Calculated properties

According to r²SCAN, Co8Fe4AlSi3 (Pm-3m, #221) ((001)-plane biaxial strain: +1.5%) has a density of states within about 0.4 eV of the Fermi energy of 0.248 states/eV per atom, a spin polarization around the Fermi energy of 27.55 % and a maximum local spin moment of 3.057 Bohr magnetons.